Calculated properties

transition-state theory on RPBE//r2SCAN+rVV10 gives the reaction O-Si(NCO)3* + H2O → O-Si(NCO)2(OH)* + HNCO (co-reactant's ligand exchange; following O-H* + Si(NCO)4 → O-Si(NCO)3* + HNCO; the grafted Si is bonded to one O of the surface) on α-cristobalite SiO2(101) with 4.9 single silanols per nm² (1.63 nm² cell) (remark: r2SCAN+rVV10 missed its lab check on barriers) a log10 of the rate constant of crossing the barrier in s⁻¹ (from the adsorbed state, 300 °C) of 0.8 and a log10 of the rate constant of crossing the barrier in s⁻¹ (from the adsorbed state, 400 °C) of 2.3.